TASK run on O vacancy near the amorphous HfO2/amorphous In3GaZn2O8 interface, 2.9 Å into the amorphous In3GaZn2O8 from interface 1 (remark: one site in one model; one charge is only metastable; the glass itself may hold the carrier; includes a wider rearrangement of the stack; a lower structure may be missing; the same calculation in HSE06 missed its lab check) finished: thermodynamic transition level ε(+2/+1) relative to the valence band maximum of amorphous In3GaZn2O8 = 2.46 eV
DFT-r2SCAN run on O vacancy near the amorphous Al2O3/amorphous In3GaZn2O8 interface, 2.6 Å into the amorphous In3GaZn2O8 from interface 1, at a site bonded to 3 In + 1 Zn (remark: one site in one model; one charge is only metastable; the glass itself may hold the carrier; the defect moves or rebonds away from this site; not converged with the cell's size; a lower structure may be missing; the same calculation in HSE06 missed its lab check) finished: thermodynamic transition level ε(+2/+1) relative to the valence band maximum of amorphous In3GaZn2O8 = 1.26 eV